Simulation summary

At the r²SCAN+rVV10 level, GaAl3Ge4As4O24 (P-3) shows an elastic shear modulus of 137 GPa and a Young's modulus of 344 GPa.
According to r2SCAN meta-GGA, rhombohedral Al3FeNbSc (R3m, rhombohedral) has an elastic shear modulus of 86 GPa and a Young's modulus of 209 GPa.
According to r2SCAN meta-GGA, MnP-type RhSi has an elastic shear modulus of 105 GPa and a Young's modulus of 270 GPa.
According to r²SCAN+U, Ni17Rh2O20 (P-1) has an elastic shear modulus of 98 GPa and a Young's modulus of 254 GPa.
At the r2SCAN meta-GGA level, TlGaO2 (R32) shows an elastic shear modulus of 23 GPa and a Young's modulus of 61 GPa.
At the r²SCAN+rVV10 level, orthorhombic CuY2CsSe4 (Cmcm, orthorhombic) shows an elastic shear modulus of 29 GPa and a Young's modulus of 73 GPa.
At the r2SCAN meta-GGA level, hexagonal Ti4Cd2N3 (P6_3mc, hexagonal) shows an elastic shear modulus of 89 GPa and a Young's modulus of 224 GPa.
According to r2SCAN meta-GGA, Rh6InAl4Sn (Immm) has an elastic shear modulus of 93 GPa and a Young's modulus of 240 GPa.
At the r2SCAN meta-GGA level, trigonal BaSb2O6 (P-31m, trigonal) shows an elastic shear modulus of 44 GPa and a Young's modulus of 114 GPa.
At the r2SCAN meta-GGA level, monoclinic ZrHf3N2 (C2/m, monoclinic) shows an elastic shear modulus of 99 GPa and a Young's modulus of 251 GPa.
According to r²SCAN+rVV10, tetragonal HgBa3Na2Po2Te2 (P4/nmm, tetragonal) has an elastic shear modulus of 12 GPa and a Young's modulus of 32 GPa.
At the r2SCAN meta-GGA level, tetragonal InZnAu4Ca (I-4m2, tetragonal) shows an elastic shear modulus of 22 GPa and a Young's modulus of 62 GPa.
At the r²SCAN+rVV10 level, orthorhombic Sm(HSeO3)(SeO3)·2H2O (P2_12_12_1, orthorhombic) shows an elastic shear modulus of 15 GPa and a Young's modulus of 41 GPa.
According to r2SCAN meta-GGA, hexagonal Pd9Zr3K2P7 (P-6, hexagonal) has an elastic shear modulus of 57 GPa and a Young's modulus of 148 GPa.
At the r2SCAN meta-GGA level, monoclinic HfLuLaCaO6 (Pc, monoclinic) shows an elastic shear modulus of 83 GPa and a Young's modulus of 213 GPa.
At the DFT (PBEsol) level, cubic Ru3TaC (Pm-3m, cubic) shows an elastic shear modulus of 166 GPa and a Young's modulus of 424 GPa.
At the r2SCAN meta-GGA level, orthorhombic Ni2CoB (Pnma, orthorhombic) shows an elastic shear modulus of 89 GPa and a Young's modulus of 237 GPa.
At the r2SCAN meta-GGA level, Nb4O3N (Pm-3n) shows an elastic shear modulus of 158 GPa and a Young's modulus of 395 GPa.
At the r2SCAN meta-GGA level, hexagonal In4LaBa2B4N4 (P-6m2, hexagonal) shows an elastic shear modulus of 30 GPa and a Young's modulus of 78 GPa.
According to DFT (PBEsol), Sc2SiSb (Cmcm) has an elastic shear modulus of 45 GPa and a Young's modulus of 115 GPa.
According to r2SCAN meta-GGA, cubic ThCeO4 (Fd-3m, cubic) has an elastic shear modulus of 85 GPa and a Young's modulus of 222 GPa.
At the r²SCAN+rVV10 level, monoclinic CsRbSH2Se (P2_1/m, monoclinic) shows an elastic shear modulus of 5 GPa and a Young's modulus of 13 GPa.
According to r2SCAN meta-GGA, EuNi2As2 (P4/nmm) has an elastic shear modulus of 48 GPa and a Young's modulus of 126 GPa.
According to r2SCAN meta-GGA, tetragonal Ir2CaSi2 (I4/mmm, tetragonal) has an elastic shear modulus of 101 GPa and a Young's modulus of 247 GPa.
At the r2SCAN meta-GGA level, Zn5Ga16Sn3As24 (P2) shows an elastic shear modulus of 37 GPa and a Young's modulus of 94 GPa.
At the r2SCAN meta-GGA level, CsCl-type AlRh shows an elastic shear modulus of 117 GPa and a Young's modulus of 298 GPa.
According to r2SCAN meta-GGA, γ-TiCu (P4/nmm) has an elastic shear modulus of 67 GPa and a Young's modulus of 175 GPa. In experiments on TiCu (amorphous), the Young's modulus is 98.6 GPa (metallic glass).
According to r2SCAN meta-GGA, trigonal ScMgTmCS2 (P3m1, trigonal) has an elastic shear modulus of 78 GPa and a Young's modulus of 189 GPa.
According to r2SCAN meta-GGA, orthorhombic Co2Si has an elastic shear modulus of 118 GPa and a Young's modulus of 303 GPa. Experiment gives it a Young's modulus of 150 GPa.
At the r²SCAN+rVV10 level, monoclinic In2BiO3F3 (P2_1/c, monoclinic) shows an elastic shear modulus of 43 GPa and a Young's modulus of 115 GPa.
At the r²SCAN+rVV10 level, α-Ti4Bi2O11 shows an elastic shear modulus of 70 GPa and a Young's modulus of 178 GPa.
At the r2SCAN meta-GGA level, orthorhombic IrHf2ScGeAs (Pmmn, orthorhombic) shows an elastic shear modulus of 64 GPa and a Young's modulus of 166 GPa.